[SevenNet-0 (machine-learned potential)] Br₂O₂Pb₄S in C2/m: compression modulus = 18 GPa
[r²SCAN+rVV10] FrRbMnF5 in Pmmm, Ge substituting for Mn, 1 in 4 (remark: doubtful): calculated widest gap in the density of states around EF = 1.490 eV
[r2SCAN] cesium silver carbide CsAgC₂ in P4₂/mmc, Si-for-C substitution, 1 of 16 replaced: calculated widest gap in the density of states around EF = 1.852 eV, calculated gap between the highest occupied and lowest unoccupied levels = 1.852 eV
[LDA] CaCu₂GeSe₄ in I4̄2m: me* = 0.11 m_0
[HSE06] Ba₂Pt intermetallic in R3̄m, (112̄0) surface, thickness t = 9.0 Å: work function Φ = 2.33 eV
[r2SCAN] C₂CrN₂Ti₃ in P4mm, B-for-C substitution (next to 1 Cr and 5 Ti), 1 of 8 replaced (remark: doubtful: it includes the strain energy of another functional's geometry): substitutional energy = 1.08 eV
[r2SCAN] HgSSe₂Zn₂ in Cm, (010) surface, thickness t = 4.0 Å: CBM depth below vacuum = 3.69 eV
[HSE06] ScAuSn in P63mc, (10-10) surface, 11.8 Å film: work function Φ = 4.59 eV
[PBEsol] orthorhombic Cu₂GeSe₃, Pt-for-Ge substitution, 1 of 5 replaced (remark: doubtful: it relaxed to a cell whose proportions differ from the given one's by over 8%): DOS within ~0.4 eV of EF = 0.299 states/eV per atom
[r2SCAN] TaNbCr4 in I-4m2: DOS within ~0.4 eV of EF = 0.995 states/eV per atom, mixing energy relative to TaCr₂ and NbCr₂ in the Fd3̄m structure = -0.043 meV/atom
[PET-OMAD-S (machine-learned potential)] Sc₂PdAg intermetallic in Fm3̄m: lowest optical-branch frequency at the BZ center (negative for an imaginary mode) = 73.74 cm^-1
[GAM] cadmium mercury telluride Cd₂HgTe₃ in Pmn2₁ (remark: doubtful: it includes the strain energy of another functional's geometry): E_form = -0.24 eV/atom
[SevenNet-0 (machine-learned potential)] AsCaMn₂N in Cmcm, neutral Ca self-interstitial, 30-atom host supercell, chemical potentials taken from the elemental phases: E_form = 2.78 eV
[LDA] Cl₂Co₂O₄Sr₃ in I4/mmm: total magnetic moment per atom = 0.39 μB/atom
[r²SCAN+rVV10] chalcopyrite CuInS2 in I-42d, Ti substituting for Cu, 25% Ti (remark: doubtful: the moment doesn't fit the electron count, so bands are partly filled on this k-mesh): net magnetic moment of the simulation cell (spin only) = 2.278 Bohr magnetons, largest on-site spin moment = 1.389 Bohr magnetons
[HSE06] calcium titanium sulfide CaTiS₃ in I4/mcm: calculated band gap Eg = 0.63 eV